{"compound": "hexagonal V2Cu5O9", "space_group": "#187", "method": "r2SCAN+U", "calculated direct band gap [eV]": 0.86}
{"compound": "orthorhombic Ru3P4", "space_group": "#55", "method": "r2SCAN+rVV10", "mean atomic volume [Å³ per atom]": 14.6}
{"compound": "rhombohedral PuPbTe2", "space_group": "#166", "method": "r2SCAN+rVV10", "enthalpy of formation [eV/atom]": -0.92}
{"compound": "γ-Ge3N4", "system": "(311) slab", "method": "r2SCAN meta-GGA", "surface energy per unit area [J m-2]": 2.13}
{"compound": "cubic CsPF6", "space_group": "#216", "method": "AFQMC on the volume (with the RPA's size correction)", "volume from auxiliary-field quantum Monte Carlo [Å³ per atom]": 21.35, "relative AFQMC correction to the equilibrium volume [%]": -4.2}
{"compound": "orthorhombic CdGdRbSe3", "space_group": "#63", "method": "HSE06 hybrid DFT", "calculated direct band gap [eV]": 3.00}
{"compound": "rhombohedral Na9Fe4Mo5O28P", "space_group": "#160", "method": "r2SCAN+U", "mean atomic volume [Å³ per atom]": 13.0}
{"compound": "monoclinic RuCoV2GeAs", "space_group": "#11", "method": "r2SCAN meta-GGA", "magnetization M [Bohr magnetons per atom]": 0.00}